First-principles data

[DFT (r2SCAN)] ordered Cu2In0.5Ga0.5 [F-43m, #216]: R(450 nm) = 67 %, R(550 nm) = 66 %, R(633 nm) = 72 %, R(650 nm) = 74 %
[DFT (r2SCAN)] HfV3C2As2 [P3m1]: R(450 nm) = 43 %, R(550 nm) = 51 %, R(633 nm) = 54 %, R(650 nm) = 55 %
[DFT (r2SCAN)] AlRu2Y2 [C2/c, #15]: R(450 nm) = 55 %, R(550 nm) = 54 %, R(633 nm) = 55 %, R(650 nm) = 56 %
[DFT (r2SCAN)] Al6W [Cmcm, #63]: R(450 nm) = 56 %, R(550 nm) = 54 %, R(633 nm) = 54 %, R(650 nm) = 54 %
[DFT (r2SCAN)] Ba2SrGa2 [Immm]: R(450 nm) = 43 %, R(550 nm) = 44 %, R(633 nm) = 49 %, R(650 nm) = 50 %
[r2SCAN+rVV10] La4GeSbSe2 [P2/m]: R(450 nm) = 33 %, R(550 nm) = 30 %, R(633 nm) = 29 %, R(650 nm) = 30 %
[DFT (r2SCAN)] Au6Ca2Ge3 [P-62m, #189]: R(450 nm) = 48 %, R(550 nm) = 57 %, R(633 nm) = 61 %, R(650 nm) = 62 %
[DFT (r2SCAN)] PdP4 [P21/c, #14]: R(450 nm) = 41 %, R(550 nm) = 36 %, R(633 nm) = 34 %, R(650 nm) = 34 %
[DFT (r2SCAN)] AuAgMg [Cmcm, #63]: R(450 nm) = 67 %, R(550 nm) = 79 %, R(633 nm) = 82 %, R(650 nm) = 82 %
[r2SCAN+rVV10] AlBaAs2 [Immm, #71]: R(450 nm) = 27 %, R(550 nm) = 26 %, R(633 nm) = 32 %, R(650 nm) = 34 %
[DFT (r2SCAN)] Hf5In4Al [P4/mmm]: R(450 nm) = 45 %, R(550 nm) = 48 %, R(633 nm) = 49 %, R(650 nm) = 49 %
[DFT (r2SCAN)] La2YAl3 [Cmmm]: R(450 nm) = 63 %, R(550 nm) = 58 %, R(633 nm) = 65 %, R(650 nm) = 65 %
[DFT (r2SCAN)] InAg2Mg7 [P3m1, #156]: R(450 nm) = 78 %, R(550 nm) = 75 %, R(633 nm) = 71 %, R(650 nm) = 69 %
[DFT (r2SCAN)] YNi2Sn [P63/mmc]: R(450 nm) = 37 %, R(550 nm) = 46 %, R(633 nm) = 52 %, R(650 nm) = 53 %
[DFT (r2SCAN)] CaMg6Al [Amm2]: R(450 nm) = 81 %, R(550 nm) = 85 %, R(633 nm) = 85 %, R(650 nm) = 85 %
[DFT (r2SCAN)] OsCoCsP2 [I-4m2, #119]: R(450 nm) = 40 %, R(550 nm) = 44 %, R(633 nm) = 41 %, R(650 nm) = 41 %